1. orthorhombic AcBr2I(100) surface (Cmcm, No. 63), 9.6 Å thick: TASK conduction band minimum below the vacuum level 1.67 eV
2. orthorhombic MnCsO4(001) surface, 7.9 Å thick: DFT (LDA) conduction band minimum below the vacuum level 4.97 eV
3. monoclinic Hf2SSe3 (P2/m, No. 10), isolated sheet, 2-layer: DFT-r2SCAN conduction band minimum below the vacuum level 5.07 eV
4. rhombohedral Sn2Pb3Se2Te3(11-20) surface (R3m, No. 160), 6.6 Å thick: HSEsol conduction band minimum below the vacuum level 3.93 eV
5. TlHfSe2Cl (P21/m), (010) surface, 11.3 Å film: DFT-PBEsol conduction band minimum below the vacuum level 3.99 eV
6. orthorhombic In3P2As(100) surface (Pmn21, No. 31), 10.5 Å thick: DFT-PBEsol conduction band minimum below the vacuum level 4.15 eV
7. monoclinic AgH3NBr(010) surface (P21/m, No. 11), 14.8 Å thick: r2SCAN+D3(BJ)-ATM conduction band minimum below the vacuum level 2.64 eV
8. orthorhombic BiPbFr(010) surface (Imm2, No. 44), 7.2 Å thick: optPBE-vdW conduction band minimum below the vacuum level 2.84 eV
9. monoclinic AlIn2BSb4(010) surface (Cm, No. 8), 10.7 Å thick: DFT-PBEsol conduction band minimum below the vacuum level 4.29 eV
10. monoclinic CrClBr2 (C2/m, No. 12), isolated sheet, 1-layer slab: DFT (LDA) conduction band minimum below the vacuum level 5.02 eV
11. BeCdHgS3 (P3m1), (11-20) surface, 5.8 Å film: DFT-PBEsol conduction band minimum below the vacuum level 4.14 eV
12. monoclinic BiLuSr2O6(010) surface (P21/c, No. 14), 5.9 Å thick: DFT-PBEsol conduction band minimum below the vacuum level 3.89 eV
13. orthorhombic MgCa2O3(100) surface (Immm, No. 71), 9.7 Å thick: DFT-HSE06 conduction band minimum below the vacuum level 1.38 eV
14. cubic AlLiRb2H6(110) surface (Fm-3m, No. 225), 8.4 Å thick: TM conduction band minimum below the vacuum level 2.22 eV
15. Pt3MnO8, substitutional Cr on the Pt site in a sheet, 1 of 9 replaced: HISS conduction band minimum below the vacuum level 6.67 eV
16. tetragonal BiAlSr2O6(100) surface (I4/m, No. 87), 5.6 Å thick: DFT-HSE06 conduction band minimum below the vacuum level 3.53 eV